a single Ga adatom on bare RuAl(110) | rev-vdW-DF2 | distance to the nearest Ru atom (at its lowest site): 2.46 Å | height above the clean surface's outermost atom (at its lowest site): 1.92 Å | Bader charge (at its lowest site): 0.20 e | magnitude of its Hirshfeld spin moment (at its lowest site): 0.00 μB